crystal & symmetry & functional & computed band gap E$_{g}$ [eV] & expt. \\
\hline
ZnMoTeO$_{6}$ & P2$_{1}$2$_{1}$2, orthorhombic & r²SCAN+rVV10 & 3.2 & - \\
double perovskite Ba$_{2}$NiMoO$_{6}$ & - & r²SCAN+rVV10 & 2.3 & - \\
Mg$_{2}$HgCdSe$_{4}$ & I$\bar{4}$2m, tetragonal & HSE06 & 2.0 & - \\
Ca$_{2}$PCl & R$\bar{3}$m, rhombohedral & HSE06 & 2.2 & - \\
10H-ZnS & P63mc & HSE06 & 3.3 & ZnS (zincblende, F-43m): band gap = 3.7 eV (300 K) \\
CuAlGeS$_{4}$ & I$\bar{4}$, tetragonal & r²SCAN+D4 & 2.1 & - \\
BaIn$_{2}$F$_{8}$ & C2/m, monoclinic & DD-r²SCANH with spin-orbit coupling & 9.0 & - \\
MgNi4Zn8 & I4/mmm & r²SCAN & 0.0 & - \\